Computed values

TiNbCAs (P-3m1), Nb_As^0, pure-element reservoirs, 32-atom supercell by rev-vdW-DF2 (remark: doubtful: it includes the strain energy of another functional's geometry) => defect formation energy 3.9 eV
Pd3CuGa2 (P4/mmm), (110) face, 4.4 Å thick film by LDA (remark: doubtful: it includes the strain energy of another functional's geometry) => surface energy 1.5 J/m2
Hf2PSe (R3m) by PET-OMat-S (machine-learned potential) => elastic constant C44 84.27 GPa, Poisson's ratio (Hill average) 0.287
ZrTa5Mo6 (Immm), (001) face, 13.6 Å thick film by HSE03 => density of states within about 0.2 eV of the Fermi level 0.772 states/eV per atom
Ta3W4Mo2 (P-3m1) by r²SCAN => volume 16 Å³/atom
CaLaAuGe (F-43m), B_i^0, pure-element reservoirs, 32-atom supercell by PET-OMAD-S (machine-learned potential) => defect formation energy 1.5 eV
KAg2PSe4 (I-42m) by DSH => theoretical widest gap near the Fermi level 1.839 eV, theoretical gap between filled and empty levels 1.839 eV
HfTiNi2 (P2_1/m), (010) face, 5.9 Å thick film by r2SCAN+rVV10 => density of states within about 0.2 eV of the Fermi level 1.001 states/eV per atom